{"compound": "2H-molybdenum disulfide", "system": "Y atom occupying a Mo lattice site", "method": "DD-RSH-CAM", "remark": "this method missed its lab check", "(-1/-2) thermodynamic transition level below the conduction band edge [eV]": 0.51}
{"compound": "tellurium-I", "system": "Ge at a substitutional site", "method": "DFT-HSE06", "remark": "an unsure finite-size correction; spin-orbit coupling matters here, and is left out; may be too deep; this method missed its lab check", "(-1/-2) thermodynamic transition level below the conduction band edge [eV]": 0.58}